Computed values

* amorphous SiO₂ with 4.1 OH/nm², reaction [C4H12NSi]* + RuCpEt(CO)2 → [C4H12NSi]Ru(C5H5)Et(CO)* + CO (RuCpEt(CO)2 = dicarbonyl(cyclopentadienyl)(ethyl)ruthenium) at a full inhibitor layer of bis(dimethylamino)dimethylsilane (bound by SiMe2(NMe2)2 + H* → SiC4H12N* + C2H7N; 2.1 per nm²), less one molecule per cell,, A = 1.45 nm², P = 10 Pa: transition-state theory on optB88-vdW//r²SCAN+rVV10 (remark: not checked against measurements; an unconfirmed saddle; one patch of a glass that a learned potential made; the reference layer relaxed to a lower form; the slab has a lower form; with estimated vibrations) log10 of net reaction events per site per second at 150 °C, disregarding competing reactions -20.3, log10 of net reaction events per site per second at 250 °C, disregarding competing reactions -16.7, log10 of net reaction events per site per second at 350 °C, disregarding competing reactions -14.2
* clean W(110) surface, reaction HfCp(OMe)3 → C8H13HfO3* + H* (by C-H scission; HfCp(OMe)3 = (cyclopentadienyl)trimethoxohafnium) at a full inhibitor layer of butanethiol (bound by BuSH → C4H9S* + ½ H2; 6.1 per nm²), less one molecule per cell,, 1.48 nm² supercell: optB88-vdW//r²SCAN+rVV10 (remark: not checked against measurements; an unconfirmed saddle; the inhibitors move aside, over an unknown barrier; the reference layer relaxed to a lower form) ETS relative to the separated reactants 1.45 eV, surface reaction barrier starting from the adsorbed state 2.41 eV, ETS(inhibited) − ETS(uninhibited), each at its best site 3.89 eV
* clean Cu(111) surface, MoO2Cl2 adsorbed on a full inhibitor layer of acetic acid (bound by AcOH → C2H3O2* + ½ H2; 6.7 per nm²), less one molecule per cell,, 1.48 nm² supercell: optB88-vdW//r²SCAN+rVV10 (remark: not checked against measurements; a small barrier may precede the bound state; the inhibitors move aside, over an unknown barrier) adsorption energy of the intact molecule, negative when bound -1.18 eV
* clean TiN(100), reaction MoO2Cl2 → MoO2Cl* + Cl* at a full inhibitor layer of butanoic acid (bound by nPrCOOH → C4H7O2* + ½ H2; 5.6 per nm²), A = 1.78 nm², P = 10 Pa: transition-state theory on rev-vdW-DF2//r²SCAN+rVV10 (remark: not checked against measurements; from a constrained structure, not a true saddle; its electronic state is in doubt; the adsorbed precursor is ionized, so this holds only at about one per cell; with estimated vibrations) Arrhenius parameter Ea for the rate constant from the adsorbed state at 400 °C 3.35 eV, base-10 logarithm of the unimolecular rate constant from the adsorbed state in s⁻¹ at 400 °C -14.5
* clean Ru(0001) surface, triisobutylaluminium adsorbed on a full inhibitor layer of (dimethylamino)trimethylsilane (bound by SiMe3(NMe2) → SiC5H14N* + ½ H2; 1.9 per nm²), less one molecule per cell,, 1.57 nm² supercell: transition-state theory on rev-vdW-DF2//r²SCAN+rVV10 (remark: not checked against measurements; with estimated vibrations) Arrhenius activation energy for molecular desorption (250 °C) 1.99 eV, base-10 logarithm of the rate constant for desorption of the intact molecule in s⁻¹ at 150 °C -4.2, base-10 logarithm of the rate constant for desorption of the intact molecule in s⁻¹ at 250 °C 0.3, base-10 logarithm of the rate constant for desorption of the intact molecule in s⁻¹ at 350 °C 3.4
* amorphous HfO2 with 6.7 OH per nm², inhibitor layer of (dimethylamino)dimethyl(octyl)silane (bound by SiMe2(nOct)(NMe2) + H* → SiC10H23* + C2H7N), 1.19 nm² cell: rev-vdW-DF2//r²SCAN+rVV10 (remark: r2SCAN+rVV10 missed its lab check on layers' densities and losses; one patch of a glass that a learned potential made; sensitive to the site; this layer may not form) coverage-dependent reaction energy per added molecule (0 to 0.8 molecules per nm²) -1.55 eV
* dimerized Si(100)-(2×1) slab bearing one OH per dimer along one side of the row and one H per dimer along the other, reaction O-H* + Ru(dmbd)(CO)3 → O-Ru(CO)3(dmbd·H)* (Ru(dmbd)(CO)3 = tricarbonyl(2,3-dimethylbutadiene)ruthenium), 1.18 nm² supercell: HSE06-D3(BJ)//r²SCAN+rVV10 (remark: not checked against measurements) reaction energy with the products still adsorbed, referenced to the separated reactants -0.38 eV
* a-MoO₃ with 4.1 OH/nm² (Mo native oxide model), reaction O-H* + Ru(EtCp)2 → O-Ru(EtCp)* + EtCpH (Ru(EtCp)2 = bis(ethylcyclopentadienyl)ruthenium) at a full inhibitor layer of aniline (bound by aniline + OH* → C6H6N* + H2O; 2.7 per nm²), A = 1.46 nm², P = 10 Pa: transition-state theory on HSE06-D3(BJ)//r²SCAN+rVV10 (remark: not checked against measurements; a higher saddle may lie on the way; a surface atom is drawn up, over an unknown barrier; no saddle was found; one patch of a glass that a learned potential made; the products lie above the transition state; with estimated vibrations) log10 of net reaction events per site per second at 150 °C, disregarding competing reactions -21.5, log10 of net reaction events per site per second at 250 °C, disregarding competing reactions -16.5, log10 of net reaction events per site per second at 350 °C, disregarding competing reactions -13.2
* amorphous TiO₂ with 4.1 OH groups per square nanometer and the Mo(C₆H₆) adsorbate left when Mo(C₆H₆)₂ reacts and C₆H₆ leaves, H2 adsorbed, 1.46 nm² supercell: transition-state theory on rev-vdW-DF2//r²SCAN+rVV10 (remark: not checked against measurements; one patch of a glass that a learned potential made; the precursor's own reaction is doubtful) Arrhenius activation energy for molecular desorption (250 °C) 0.51 eV, base-10 logarithm of the rate constant for desorption of the intact molecule in s⁻¹ at 150 °C 9.4, base-10 logarithm of the rate constant for desorption of the intact molecule in s⁻¹ at 250 °C 10.6, base-10 logarithm of the rate constant for desorption of the intact molecule in s⁻¹ at 350 °C 11.4, base-10 logarithm of the rate constant for desorption of the intact molecule in s⁻¹ at 450 °C 11.9
* Si₀.₅Ge₀.₅(100) whose mixed Si-Ge dimers bear OH on Si and H on Ge, on alternating sides of the row, tetrakis(dimethylamido)hafnium adsorbed, A = 1.22 nm², P = 10 Pa: transition-state theory on r²SCAN+rVV10 (remark: not checked against measurements; one random arrangement of the alloy) log10 θeq of the intact molecule at 250 °C, neglecting reactions -9.8
* amorphous Al₂O₃ with 7.2 OH/nm², GaCl3 adsorbed on a full inhibitor layer of aniline (bound by aniline + OH* → C6H6N* + H2O; 4.5 per nm²), 1.11 nm² supercell: HSE06-D3(BJ)//r²SCAN+rVV10 (remark: not checked against measurements; one patch of a glass that a learned potential made; the slab has a lower form) adsorption energy of the intact molecule, negative when bound -0.64 eV
* bare Ir(111), reaction RuCp2 → C10H9Ru* + H* (by C-H scission; RuCp2 = bis(cyclopentadienyl)ruthenium), 1.02 nm² cell: optB88-vdW//r²SCAN+rVV10 (remark: r2SCAN+rVV10 missed its lab check on barriers; a higher saddle may lie on the way) ETS relative to the separated reactants -0.53 eV
* Mo(110), with half a layer of O in threefold hollows (2×1), reaction [C4H9S]* + Hf(NMe2)4 → NMe2* + [C4H9S]Hf(NMe2)3 (Hf(NMe2)4 = tetrakis(dimethylamido)hafnium) at a full inhibitor layer of butanethiol (bound by BuSH → C4H9S* + ½ H2; 5.0 per nm²), less one molecule per cell,, 1.82 nm² cell: optB88-vdW//r²SCAN+rVV10 (remark: not checked against measurements; the reference layer relaxed to a lower form) reaction energy with the products still adsorbed, referenced to the separated reactants 0.54 eV
* hydroxylated rutile SnO2(110), with 4.7 terminal OH and 4.7 bridging OH per nm², reaction O-H* + MoF6 → O-MoF5* + HF, 1.29 nm² cell: r²SCAN+rVV10 (remark: other bonds change too; sensitive to the slab's thickness) H–F separation at the saddle point for the bond that forms 1.01 Å, Mo–O separation at the saddle point for the bond that forms 1.75 Å, O–H separation at the saddle point for the bond that breaks 1.43 Å, Mo–F separation at the saddle point for the bond that breaks 2.82 Å, lower bound for the imaginary normal-mode frequency of the first-order saddle point 41 cm^-1, zero-point vibrational energy (ZPVE) correction to the transition-state energy vs separated reactants -0.01 eV
* OH-terminated a-WO₃ (4.1 OH/nm²) as a model for tungsten native oxide, reaction Mo(NMe2)4 → Mo(NMe2)3* + NMe2* (Mo(NMe2)4 = tetrakis(dimethylamido)molybdenum), A = 1.46 nm², P = 10 Pa: transition-state theory on r²SCAN+rVV10 (remark: this method missed its lab check on sticking probabilities; from a constrained structure, not a true saddle; its electronic state is in doubt; one patch of a glass that a learned potential made; with estimated vibrations) log10 of the pre-exponential factor for the reaction from the adsorbed state in s⁻¹ at 250 °C 14.3, base-10 logarithm of the unimolecular rate constant from the adsorbed state in s⁻¹ at 250 °C 9.9
* NH₂/NH-terminated amorphous Si₃N₄ (4.3 NH₂/nm², 4.3 NH/nm²), reaction Mo(CO)6 → Mo(CO)5* + CO at a full inhibitor layer of octylphosphonic acid (bound by OctPO3H2 + NH2* → PC8H18O3* + NH3; 4.3 per nm²), less one molecule per cell,, 1.16 nm² supercell: rev-vdW-DF2//r²SCAN+rVV10 (remark: not checked against measurements; a structure isn't fully relaxed; from a constrained structure, not a true saddle; its edge-sharing tetrahedra may be unusually reactive; one patch of a glass that a learned potential made; the reference layer relaxed to a lower form; the slab has a lower form) ETS relative to the separated reactants 5.56 eV, surface reaction barrier starting from the adsorbed state 5.99 eV, ETS(inhibited) − ETS(uninhibited), each at its best site 4.89 eV